Calculated properties

## Sc2Pt2In [P4/mbm]
PET-OMat-S (machine-learned potential) results
remark: without LO-TO splitting
highest Γ-point phonon frequency: 264 cm-1

## Sc2GaAl2N5 [Imm2], neutral Ga_i, 50-atom cell
r2SCAN+D3(BJ) results
calculated largest eigenvalue gap in the neighborhood of the Fermi level: 1.096 eV
calculated energy of the lowest unoccupied state relative to the highest occupied state: 0.000 eV